formula & space group & case & functional & remark & result \\
\hline
surface-bound SiClI$_{2}$ on silicon-terminated TaSi$_{2}$(10$\bar{1}$2) & - & - & rev-vdW-DF2 & this method missed its lab check & reaction energy of formation from gaseous HCl, SiH$_{4}$, HI and H$_{2}$ -3.52 eV \\
SiOCH, modeled as methylated amorphous SiO$_{2}$ with 2.8 Si-CH$_{3}$ and 1.4 OH per nm² & - & reaction OH* + toluidine → C7H8N* + H2O (toluidine = p-toluidine), A = 1.45 nm², P = 10 Pa & transition-state theory on HSE06-D3(BJ)//r2SCAN+rVV10 & r2SCAN+rVV10 missed its lab check on sticking probabilities; one patch of a glass that a learned potential made; the slab may have a lower form & Arrhenius activation energy referenced to the adsorbed state at 250 °C 1.90 eV; log10 of the surface reaction rate constant relative to the adsorbed state, k in s⁻¹, T = 250 °C -6.3; common logarithm of the rate coefficient for the reverse process (per second) at 250 °C 0.3; base-10 logarithm of the reactive sticking coefficient, 250 °C -14.6 \\
V_O + N near the interface of a-HfO$_{2}$ on a-InGaZn$_{4}$O$_{7}$ & - & 1.8 Å into the a-InGaZn$_{4}$O$_{7}$ from interface 1 & r2SCAN & one site in one model; one charge is only metastable; the glass itself may hold the carrier; includes a wider rearrangement of the stack; the same calculation in HSE06 missed its lab check & thermodynamic charge-state transition energy (+3/+2) measured from the valence band top of amorphous InGaZn$_{4}$O$_{7}$ 1.39 eV \\
two-atom system of uncharged Cr and Br in free space & - & lowest-lying state found, unrestricted orbitals & scalar-relativistic r2SCAN & - & total spin squared ⟨S²⟩ at an interatomic distance of 1.2 Å 8.76; total spin squared ⟨S²⟩ at an interatomic distance of 1.3 Å 8.77; total spin squared ⟨S²⟩ at an interatomic distance of 1.4 Å 8.77; total spin squared ⟨S²⟩ at an interatomic distance of 1.5 Å 8.77; total spin squared ⟨S²⟩ at an interatomic distance of 1.6 Å 8.77; total spin squared ⟨S²⟩ at an interatomic distance of 1.8 Å 8.78 \\
Hf$_{0.5}$Zr$_{0.5}$O$_{2}$ with the monoclinic P21/c structure, Fe acceptors on 18.8% of the cation sublattice, O-site vacancies (4.69%) providing charge compensation & - & zero stress, one Hf$_{13}$Zr$_{13}$Fe$_{6}$O$_{61}$ special quasirandom structure (SQS) & r2SCAN & not checked against measurements; an electronic state is unsure & energy relative to the polar o-phase (Pca2_1) -70.4 meV per formula unit \\
R3m InGaZnO$_{4}$ with 25% of the Ga atoms replaced by Nb (3.1×10²¹ cm⁻³) & - & crystal with separate Ga and Zn layers, neutral dopants in a periodic supercell, undoped r2SCAN lattice parameters, C$_{s}$ site symmetry, without SOC & r2SCAN & not checked against measurements; another form is close in energy, and other methods may prefer it; dopant states pin the Fermi level, so the carrier count is an estimate & mean energy of the second-lowest majority-spin Nb d level in the conduction band (above the valence band edge) 3.71 eV; bottom of the second-lowest majority-spin Nb d level in the conduction band (above the valence band edge) 3.40 eV; top of the second-lowest majority-spin Nb d level in the conduction band (above the valence band edge) 3.90 eV; filling of the second-lowest majority-spin Nb d level in the conduction band 26 %; share on Nb of the second-lowest majority-spin Nb d level in the conduction band 60 % \\
diamond cubic silicon & - & O$_{i}$–N$_{i}$ pair, charge -1, Cs symmetry, local vibrational mode: the 2nd highest of 5 & r2SCAN & - & KE(defect N)/KE(mode) 0.77; kinetic energy distribution (KED) fraction for one silicon atom 1.64 Å from the defect's oxygen 0.12; kinetic energy distribution (KED) fraction for one silicon atom 1.74 Å from the defect's nitrogen 0.07; KE(defect O)/KE(mode) 0.03; angle between ⟨110⟩ and the displacement of the defect N atom 8 ° \\
Pt$_{5}$AgP & P4/mmm, tetragonal & relaxed using the r2SCAN functional & PBEsol + Boltzmann transport with a constant mean free path & not checked against measurements; the lattice has imaginary phonons at 295 K in one or more functionals & relative resistivity change in a transverse magnetic field (orbital effect, averaged over three axes, B times mean free path of 100 T nm) 2.5 %; relative resistivity change in a transverse magnetic field (orbital effect, averaged over three axes, B times mean free path of 1000 T nm) 59 %; orbital LMR at B × MFP = 100 T nm (mean of three axes) 0.86 %; orbital LMR at B × MFP = 1000 T nm (mean of three axes) 19 % \\
gas-phase protonolysis TS for Zn(C$_{2}$H$_{5}$)$_{2}$ + CH$_{3}$OH → Zn(C$_{2}$H$_{5}$)(CH$_{3}$O) + C$_{2}$H$_{6}$ & - & singlet PES & ωB97X-D3(BJ) & - & breaking Zn–C bond length 2.20 Å; Mayer bond index of the breaking Zn···C bond 0.53; breaking H–O bond length 1.22 Å; Mayer bond index of the breaking H···O bond 0.42; incipient Zn–O bond distance 2.02 Å; Zn–O Mayer bond order (forming bond) 0.41 \\
wurtzite gallium nitride & - & v$_{N}$ defect, charge +3, atom: N with 4 Ga at 1.87 to 1.99 Å, 3.2 Å from the defect & r2SCAN ΔSCF & such values missed their lab check & N 1s core-level shift (CLS) referenced to the ideal bulk crystal 1.36 eV; N 1s initial-state CLS vs. defect-free bulk 1.44 eV; core-hole screening component of the nitrogen 1s XPS chemical shift vs. the defect-free crystal -0.08 eV \\
sapphire (aluminum oxide) & - & Br$_{O}$ defect, M$_{tot}$ = 0 μ_B at q = +1, M$_{tot}$ = 1 μ_B at q = 0 & HISS + one-dimensional multiphonon theory with HSE06 coupling & one charge is never the lowest (negative U); one vibration describes it poorly; from an extrapolated curve; other routes probably dominate; such values missed their lab check badly, and real capture can be far faster & σ$_{n}$ (direct multiphonon, 300 K, q = +1) 1.3e-22 cm² \\
amorphous indium gallium zinc oxide with an atomic ratio of In:Ga:Zn = 5:1:3 & - & O atom (bonded to 3 In; 3.47 Å from the defect) at an O vacancy (charge 0; the missing O was bonded to 3 In; nearest metals In at 2.0 Å, Zn at 2.2 Å, In at 2.4 Å, In at 2.5 Å and In at 2.9 Å) & LAK on r2SCAN geometries & such values missed their lab check; a learned potential made the glass; the structure isn't a minimum in HSE06; it may ionize in a larger cell & C_Q(¹⁷O) 4.28 MHz \\
one adsorbed Cu atom on a (110)-oriented W substrate compressed by 3% along both in-plane directions & - & - & transition-state theory on r2SCAN+rVV10 & not checked against measurements & adatom hop rate per path along the easy diffusion direction at 25 °C 7.1e+06 s⁻¹; adatom hop rate per path along the easy diffusion direction at 100 °C 7.7e+07 s⁻¹; adatom hop rate per path along the easy diffusion direction at 250 °C 1.2e+09 s⁻¹; adatom hop rate per path along the easy diffusion direction at 400 °C 5.4e+09 s⁻¹ \\
SiO$_{2}$ on 4H-SiC(0001) and (000-1) (model 3) & - & Si atom (bonded to 4 O at 1.61 to 1.63 Å; 5.3 Å into the amorphous SiO2 from the interface at the C face (000-1) of 4H-SiC) in a stack & r2SCAN ΔSCF on HSE06 geometries & atoms' shifts narrowly missed their lab check; one small model of the interface; the frozen core made Si's shifts 12% too large in test molecules; includes this model's interface dipole & Si 2p binding energy shift relative to the average inside the 4H-SiC 2.99 eV \\
amorphous In-Zn-O with In:Zn = 1:5 & - & O atom (bonded to 4 Zn; 2.38 Å from the defect) at interstitial H (charge -1; as H on metal; nearest metals Zn at 1.6 Å, Zn at 1.7 Å, Zn at 2.7 Å, Zn at 2.7 Å and Zn at 2.8 Å) & r2SCAN & not checked against measurements; a learned potential made the glass; usually not the lowest form at this charge; without the cell's charged background, about 0.2 eV higher per unit of positive charge; with the core hole its sign may differ & initial-state contribution to the O 1s binding energy shift from the average over O atoms in the defect-free film 0.10 eV; O 1s binding energy shift in the initial-state approximation, relative to the same atom without the defect -0.28 eV \\
an isolated pair of neutral Cs and La atoms & - & lowest electronic state found, the interaction energy over the bare nuclei's repulsion & scalar-relativistic r2SCAN & not checked against measurements & screening function at an interatomic distance of 0.35 Å 0.0844; screening function at an interatomic distance of 0.4 Å 0.0664; screening function at an interatomic distance of 0.45 Å 0.0533; screening function at an interatomic distance of 0.5 Å 0.0423; screening function at an interatomic distance of 0.6 Å 0.0278; screening function at an interatomic distance of 0.7 Å 0.0197 \\
am-InGaZnO$_{4}$ with a surface OH concentration of 6.9 per nm² & - & Cl atom (in Cl4Ta; bonded to Ta, and to In of the surface) of reacted TaCl5 (split into Cl4Ta (on In and O) and Cl (on Ga)), 0.86 nm⁻² coverage & HSE06 ΔSCF on r2SCAN+rVV10 geometries & not checked against measurements; one small patch, and a learned potential made the glass; the surface is metastable, as it has a lower form; other products may be lower & Cl 2p3/2 binding energy shift relative to the average over inequivalent Cl atoms bonded to Ta in gas-phase TaCl$_{5}$ -2.54 eV \\
clean Mo(110) surface & - & MoO2Cl2 adsorbed on a full inhibitor layer of C6H6 (bound by C6H6 → C6H5* + ½ H2; 2.6 per nm²), less one molecule per cell,, A = 1.54 nm², P = 10 Pa & transition-state theory on optB88-vdW//r2SCAN+rVV10 & not checked against measurements; with estimated vibrations & log10(equilibrium coverage) of the molecularly adsorbed species at 400 °C, as a fraction of sites and with reactions neglected 0.0 \\
SiHCl$_{3}$ on 1 ML OH-capped 4H-SiC(0001) (one OH atop each top Si) & - & coverage 1.02 × 10¹⁴ cm⁻², molecular state & r2SCAN+rVV10 & an idealized termination & slab deformation energy 0.00 eV; E(adsorbate in adsorbed geometry) − E(relaxed free adsorbate) 0.00 eV; interaction energy between the deformed adsorbate and the deformed surface -0.37 eV; ΔE$_{c}$,nl on adsorption (nonlocal dispersion term) -0.27 eV; ZPE change on adsorption 0.01 eV; largest harmonic wavenumber of the adsorbed species 2300 cm^-1 \\
a shorted capacitor of tetragonal (P4mm) KNbO3 (001) between SrO-ended SrRuO3(001) electrodes & - & 17 cation planes thick, ending in NbO2, cubic perovskite SrRuO3 strained to fit the film, abrupt single-domain model & TASK on r2SCAN+rVV10 geometries & the same calculation in HSE06 missed its lab check; carriers spilled into the film in r2SCAN+rVV10, so barriers and fields reflect a pinned band edge, not the interface & electron SBH at the interface on the tail side of the polarization vector 0.21 eV; electron Schottky barrier height with polarization pointing toward the interface -0.53 eV; hole barrier height for polarization directed away from the interface 2.22 eV; hole SBH at the interface on the head side of the polarization vector 2.97 eV \\
the second transition state in the aqueous oxidation of the Si-Ge bond of Si(GeH3)(OH)2-GeH3 (a cluster model of SiGe) by H2O2 & - & 3 further explicit waters, etchant at 1 mol/L, multistep oxidation; at this point: Ge-O forms, Si-Ge breaks, O-O breaks and 2 H transfers & ωB97M-V/SMD//B3LYP-D4 & - & Wiberg index of the scissile Si–Ge bond to the leaving group 0.67; partial charge on the central Si from IAO population analysis 1.32 e; IAO charge on the leaving Ge 0.12 e \\
amorphous In-Ga-Zn oxide (In:Ga:Zn = 2:3:1) & - & O atom (bonded to 1 In, 2 Ga and 1 Zn; 3.49 Å from the defect) at interstitial H (charge +1; as a hydroxyl; nearest metals Ga at 2.4 Å, Ga at 2.5 Å, Ga at 2.8 Å, Ga at 2.8 Å and In at 3.2 Å) & HSE06 on r2SCAN geometries & such values missed their lab check; a learned potential made the glass; the sign means little, as η is near 1 & C_Q(¹⁷O) 3.87 MHz \\
two-atom system of uncharged Ar and Sc in free space & - & most stable electronic state found & scalar-relativistic r2SCAN & - & highest occupied molecular orbital energy at a separation of 0.5 Å -3.54 eV; highest occupied molecular orbital energy at a separation of 0.6 Å -4.45 eV; highest occupied molecular orbital energy at a separation of 0.7 Å -5.64 eV; highest occupied molecular orbital energy at a separation of 0.8 Å -5.04 eV; highest occupied molecular orbital energy at a separation of 0.9 Å -4.36 eV; highest occupied molecular orbital energy at a separation of 1 Å -3.90 eV \\
two-atom system of uncharged Tc and Hg in free space & - & lowest-lying state found, taken as positive with the positive pole at Hg & scalar-relativistic r2SCAN & - & μ(R = 0.4 Å) -3.93 D; μ(R = 0.45 Å) -1.56 D; μ(R = 0.5 Å) -3.79 D; μ(R = 0.6 Å) -6.21 D; μ(R = 0.7 Å) -4.82 D; μ(R = 0.8 Å) -0.49 D \\
H⁻ + MoHCl$_{4}$⁺ (rearranged) ion-pair channel of gas-phase MoH$_{2}$Cl$_{4}$ under electron impact & - & - & r2SCAN-D4//ωB97X-D3(BJ) & not checked against measurements; the neutral has a lower form & minimum energy thermochemically required for the reaction at 0 K 9.13 eV \\
gaseous Ti(NH2)2 & - & name: diamidotitanium & B2GP-PLYP-D3(BJ)//ωB97X-D3(BJ) & not checked against measurements & VIE 6.46 eV; first adiabatic ionization energy 6.34 eV \\
substitutional chlorine impurity (Cl_O) in amorphous In-Ga-Zn-O of composition In:Ga:Zn = 1:3:2 & - & parent site O, CN = 4: Ga 1.82 Å, Zn 1.99 Å, Zn 2.00 Å, Zn 2.02 Å, Fermi level: CBM, references: ½Cl$_{2}$, ½O$_{2}$ & HSE06 & a learned potential made the glass; not checked against measurements; one site in one model; includes a lasting rearrangement of the glass & ΔE$_{f}$ (charge -1) 2.96 eV \\
an O vacancy with added F near the interface of amorphous SiO2 on amorphous InGaZnO4 (model 2) & - & 1.8 Å into the amorphous SiO2 from interface 2 & HISS & one site in one model; not checked against measurements & E$_{b}$(F) at constant q = +1 (vs. free F atom, E$_{b}$ > 0 means bound) 6.98 eV; energy required to remove the F atom to a free atom, with the Fermi level at the VBM of amorphous InGaZnO$_{4}$ 3.03 eV; binding energy with respect to atomic F (positive = exothermic binding) at E$_{F}$ = E$_{V}$ + E$_{g}$/2 of amorphous InGaZnO$_{4}$ 4.81 eV; energy gain on capture of a free F atom (positive if bound), Fermi level at the a-InGaZnO$_{4}$ conduction band minimum 6.32 eV \\
cubic aluminum arsenide & - & La$_{Al}$ defect, neutral charge state & r2SCAN & - & isotropic on-site force constant of La 9.2 eV/Å² \\
rutile tin dioxide & - & Zn$_{Sn}$–N$_{O}$ pair, charge +3, atom: O with 1 N at 1.28 Å and 2 Sn at 2.35 to 2.40 Å, 1.3 Å from the defect & r2SCAN ΔSCF & such values missed their lab check & O 1s initial-state CLS vs. defect-free bulk 3.75 eV \\
Si adatom on the Ni/Si-terminated (010) surface of MnP-type NiSi & - & surface reconstruction not considered & r2SCAN & this method missed its lab check on pure metals' adatoms; its lowest form is Si on Ni's site plus Ni adatom; this ideal face wouldn't be stable in equilibrium & migration energy along [100] 0.63 eV; barrier height for diffusion in the [100] direction (lowest metastable state on the path taken as zero) 0.42 eV; migration energy E$_{m}$ for motion across [100] 1.03 eV; TS energy across [100] relative to the unreconstructed defect 0.82 eV \\
pentatitanium trisilicide & P6$_{3}$/mcm, hexagonal & Cu$_{i}$ defect & r2SCAN & - & atomic magnetic moment of copper 0.0 Bohr magnetons; defect relaxation volume 12.2 Å^3; minimum Cu-Ti distance 2.38 Å; minimum Cu-Si distance 2.98 Å \\